First-principles data

formula	case	method	remark	reaction barrier referenced to the separately adsorbed reactants [eV]
reaction TiBr4* + SiH3* → TiBr3* + SiH3Br* on Si-terminated C49-TiSi2(021) (axes a < c < b)	-	rev-vdW-DF2	this method missed its lab check; the barrier may be too low, as DFT didn't follow the whole path; a lower minimum lies just before the saddle; DFT didn't follow the whole path	0.71
the reaction cyclo[C(CH2CH3)(O)CCCHCH]* + O* → cyclo[C(CH2CH3)(O)CCCCH]* + OH* on Ru(10-15)	-	rev-vdW-DF2	this method missed its lab check	1.81
*H₂O + *I → *HI + *OH on Ir(111)	-	r2SCAN+rVV10//rev-vdW-DF2	the same calculation in rev-vdW-DF2 missed its lab check	2.27
reaction of adsorbed Al(CH₃)₂ with adsorbed MoO₂Cl₂ to form adsorbed Al(CH₃)₂Cl and MoO₂Cl on Mo(110)	-	rev-vdW-DF2	this method missed its lab check; only an estimate, as no saddle converged	0.32
reaction Rh(C2H4)2(acac)* + O* → Rh(C2H4)2* + CH3C(O)2CHC(CH3)O* on Rh(111)	acac: acetylacetonate	r2SCAN+rVV10//rev-vdW-DF2	the same calculation in rev-vdW-DF2 missed its lab check; only an estimate, as no saddle converged; the slab's lower magnetic state isn't used	1.74
Al(CH₃)₂* + TiF₄* -> Al(CH₃)₂F* + TiF₃* on Al-terminated Al₃Ti (110)	-	optB88-vdW//rev-vdW-DF2	the same calculation in rev-vdW-DF2 missed its lab check; the saddle has no imaginary mode on a rigid slab	0.63
the reaction Al(CH3CH(CH2)CH3)3Cl* + Ti(CH3)Cl2* → Al(CH3CH(CH2)CH3)2Cl* + Ti(CH3CH(CH2)CH3)(CH3)Cl2* on Al-terminated γ-TiAl(110)	-	optB88-vdW//rev-vdW-DF2	the same calculation in rev-vdW-DF2 missed its lab check	0.88
*AlH(CH₃)₂F + *RhF₅ → *Al(CH₃)₂F + *RhHF₅ on the mixed Al/Rh-terminated RhAl(110) surface	-	r2SCAN+rVV10//rev-vdW-DF2	the same calculation in rev-vdW-DF2 missed its lab check; a pose with a barely broken bond is lower; only an estimate, as no saddle converged; further bonds break past the saddle; the top lies below the separated reactants or products	0.58
reaction Mo(N(CH3)2)(NH)* + H* → Mo(NH)* + HN(CH3)2* on Mo/N-terminated β-Mo2N(001)	-	RPBE//rev-vdW-DF2	the saddle is only one stage's, and another may be higher; a much lower path may exist; DFT didn't follow the whole path	1.77